Calculations on MnVO3 (space group Cc, No. 9) with r²SCAN+U yield a density of 4.92 g/cm³ and an energy above competing phases of 63 meV/atom. With r²SCAN, we obtain for La3ZrN4 (space group R-3m, No. 166) a density of 7.09 g/cm³, an energy above competing phases of 62 meV/atom, a cohesive energy of 6.16 eV/atom and a states at Fermi level of 0.20 per eV per atom. With r²SCAN+rVV10, we obtain for Pd2S (space group I-42d, No. 122) a volume of 16.4 Å³ per atom. With r²SCAN, we obtain for PtTi2O6 (space group P21/c) a density of 6.87 g/cm³, an energy above competing phases of 6 meV/atom and a cohesive energy of 5.99 eV/atom. With r²SCAN, we obtain for BaBiCuF7 (space group P-1, No. 2) (remark: the magnetic order is undecided) a net moment of 0.10 μB per atom. With r²SCAN+U, we obtain for Ni2Si3O6(CO3)2 (space group C2/m, No. 12) an energy of formation of -2.02 eV per atom. Calculations on a (111)-oriented surface of Si3B22C4 (space group Cm, No. 8) with r²SCAN (remark: may be polar) yield a surface energy of 2.61 J/m². Calculations on the (10-12) surface of Sc2GaVN2 (space group P63/mmc) with r²SCAN yield a surface energy of 1.69 J/m². Calculations on CoAlO3 (space group R3c, No. 161) with r²SCAN+U yield an energy of formation of -2.29 eV per atom. Calculations on GaAlBN3 (space group Cc, No. 9) with r²SCAN yield an energy of formation of -1.07 eV per atom. Calculations on V3MnFe2 (space group P4/mmm, No. 123) with r²SCAN yield a shear modulus of 96 GPa and a Young's modulus of 226 GPa. With r²SCAN, we obtain for AgF2 (space group Pna2_1, No. 33) a density of 5.72 g/cm³, an energy above competing phases of 8 meV/atom and a cohesive energy of 2.85 eV/atom. In experiments on AgF2 (Pbca), the density is 5.942 g/cm³ (293 K). With r²SCAN, we obtain for Mn4Rh4C (space group I4/mmm) a shear modulus of 83 GPa and a Young's modulus of 215 GPa. Calculations on a (101)-oriented surface of chalcopyrite-type ZnSnSb2 with r²SCAN+rVV10 (remark: may be polar) yield a surface energy of 0.72 J/m². Calculations on FePd2Ge3 (space group Pnma) (double counting: fixed, bands: r2scan, kelvin: 600) with r²SCAN+DMFT at 600 K with a fixed double counting, paramagnetic yield a paramagnet's gap by DMFT of 0.0 eV, a paramagnet's largest lasting local moment along one axis by DMFT of 0.82 μB and a largest instantaneous local moment along one axis by DMFT of 1.88 μB. With r²SCAN, we obtain for MnGaSi (space group Pnma) a net moment of 0.00 μB per atom. With r²SCAN+rVV10, we obtain for Hg2PoTe (space group Pbam, No. 55) a density of 8.88 g/cm³, an energy above competing phases of 18 meV/atom and a cohesive energy of 1.69 eV/atom. Calculations on Lu2Mn3Ru (space group P6_3/mmc, No. 194) (double counting: fixed, kelvin: 600) with PBEsol+DMFT at 600 K with a fixed double counting yield a magnetic ions' share of the states at the poorer edge of the gap by DMFT, taken as 0 if there is no gap or a wide band sets it of 0.00 %. Calculations on Na2VI4 (space group I4_1/amd, No. 141) with r²SCAN+U+rVV10 yield a shear modulus of 11 GPa and a Young's modulus of 27 GPa. Calculations on LiLuO2 (space group I41/amd) (compare: structure) with RPBE against the same structure yield an energy in RPBE above the lower structure in its try's report of 4 meV per atom. With r²SCAN, we obtain for KCuCl2F (space group P-1, No. 2) an energy of formation of -1.69 eV per atom. Calculations on a (0001)-oriented surface of CuNiO3 (space group R3c, No. 161) with r²SCAN (remark: may be polar) yield a surface energy of 1.18 J/m². Calculations on Y3Rh2Ge (space group P2_1/m, No. 11) with r²SCAN yield a net moment of 0.00 μB per atom. With r²SCAN, we obtain for BaC2 (space group Cmmm) a volume of 19.6 Å³ per atom. With r²SCAN, we obtain for La3ScGe3 (space group Pnma, No. 62) a volume of 29.4 Å³ per atom. With r²SCAN+rVV10, we obtain for MnCuZnP2 (space group Immm) a volume of 13.2 Å³ per atom. With r²SCAN, we obtain for AgSnF5·H2O (space group Pc, No. 7) a density of 4.56 g/cm³, an energy above competing phases of 6 meV/atom and a cohesive energy of 3.72 eV/atom. Calculations on a (010)-oriented surface of CaC2 (space group C2/m, No. 12) with r²SCAN yield an ionization potential of 3.25 eV. With r²SCAN, we obtain for NaNbVI6 (space group P4_2/m, No. 84) a net moment of 0.56 μB per atom. Calculations on TaSn (space group Pmma) with r²SCAN yield a volume of 26.4 Å³ per atom. Calculations on Tl4SnS3 (space group P4/ncc, No. 130) with r²SCAN+rVV10 yield an energy of formation of -0.42 eV per atom. Calculations on Ba2Mn2O5 (space group C2, No. 5) with r²SCAN yield a largest atomic moment of 3.12 μB and a lead of parallel spins over the best other order of -81 meV per magnetic atom.